Simulation summary

With DFT-HSE06, we obtain for a Zn_{Si}-Cu_{i} pair in diamond cubic silicon (most favourable atomic arrangement for each defect charge) a ΔE^f (q = -1, E_F = E_v, hydrostatic, ΔV/V_0 = -1.5%) of 70 meV, a ΔE^f (q = -1, E_F = E_v, hydrostatic, ΔV/V_0 = +1.5%) of -70 meV, a change in defect formation energy at -2% biaxial strain in the (001) plane, most favorable orientation, charge state -1, Fermi level at the VBM of 10 meV, a change in defect formation energy at +2% biaxial strain in the (001) plane, most favorable orientation, charge state -1, Fermi level at the VBM of -302 meV, a change in defect formation energy at -1% strain under uniaxial stress along [110] for charge state -1, most favorable orientation, Fermi level at the VBM of -59 meV and a change in defect formation energy at +1% strain under uniaxial stress along [110] for charge state -1, most favorable orientation, Fermi level at the VBM of -79 meV.

With DFT-HSE06, we obtain for a W_{Hf}-V_{O} pair in monoclinic hafnium oxide in P2_1/c, #14 (most favourable atomic arrangement for each defect charge) (remark: the supercell may bias an open shell's anisotropy; not checked against measurements) a ΔE^f (q = -1, E_F = E_v, hydrostatic, ΔV/V_0 = -1.5%) of 5 meV, a ΔE^f (q = -1, E_F = E_v, hydrostatic, ΔV/V_0 = +1.5%) of 12 meV, a ΔE_form (-2% biaxial strain, (001) plane, q = -1, E_F at VBM) of -16 meV, a ΔE_form (+2% biaxial strain, (001) plane, q = -1, E_F at VBM) of -13 meV, a strain-induced shift in formation energy for charge state q = -1 with E_F at the valence band maximum, uniaxial stress along [100], ε = -1% of 55 meV and a strain-induced shift in formation energy for charge state q = -1 with E_F at the valence band maximum, uniaxial stress along [100], ε = +1% of -54 meV.

With DFT-HSE06, we obtain for a H_{i}-H_{i} pair in ZB gallium arsenide (most favourable atomic arrangement for each defect charge) a formation energy change ΔE_form of the defect in charge state 0 for a -1.5% hydrostatic change in cell volume of 40 meV, a formation energy change ΔE_form of the defect in charge state 0 for a +1.5% hydrostatic change in cell volume of -38 meV, a ΔE_f at -2% biaxial strain in the (001) plane, lowest-energy defect orientation, q = 0 of 62 meV, a ΔE_f at +2% biaxial strain in the (001) plane, lowest-energy defect orientation, q = 0 of -66 meV, a formation energy at -1% strain under [110] uniaxial stress relative to the unstrained crystal, charge state 0, energetically most favourable orientation of 13 meV and a formation energy at +1% strain under [110] uniaxial stress relative to the unstrained crystal, charge state 0, energetically most favourable orientation of -18 meV.